compound  system  functional  remark  result
otherwise H-saturated Si(110) surface  band of the rock of GeH3 bonded to Si (mixed with the motion of the slab's own bonds; 2 modes per cell) at the reacting site after the step GeH4(g) → GeH3* + H* (at two bonded surface atoms (bare Si and bare Si)), in-plane cell area of 1.3 nm²  rev-vdW-DF2  not checked against measurements; the product may have lower forms  infrared intensity (per cell, field normal to the surface) 1.0 km/mol
amorphous SiO$_2$ surface with 4.1 OH groups per nm²  band of the Si-O stretch of OH bonded to Si (mixed with the motion of the slab's own bonds; 3 modes per cell) at the reacting site before the step O-H* + SiH3(NiPr2) → O-SiH3* + HNiPr2, in-plane cell area of 1.5 nm²  PBEsol  not checked against measurements; one small patch, and a learned potential made the glass  infrared intensity (per cell, field normal to the surface) 160 km/mol
bare monoclinic HfO2(-111)  band of the skeletal bend at Hf bonded to three Cl and two O (mixed with the antisymmetric Hf-O stretch of O bonded to three Hf; skeletal bend at Hf bonded to Cl and six O; the higher in wavenumber of 2 such; one mode per cell) at the reacting site after the step HfCl4 → HfCl3* + Cl*, 1.3 nm² cell  PBEsol  not checked against measurements; the product may have lower forms; less sure, as it couples to atoms that were held; rough, from few k-points  infrared intensity (per cell, summed over both in-plane directions) 130 km/mol
β-phase Si$_3$N$_4$ (0001) surface with areal densities of 6.0 NH$_2$/nm² and 6.0 NH/nm²  band of the twist of NH2 bonded to two Si (mixed with the Mo-N stretch of N bonded to Mo and Si; Si-N stretch of N bonded to Mo and Si; the lower in wavenumber of 2 such; one mode per cell) at the reacting site after the step N-MoF5* + NH3 → N-MoF4(NH2)* + HF (earlier: MoF6 binds at N-H and loses F as HF; one surface proton had also moved), in-plane cell area of 1.5 nm²  rev-vdW-DF2  not checked against measurements; the product may have lower forms  infrared intensity (per cell, field normal to the surface) 170 km/mol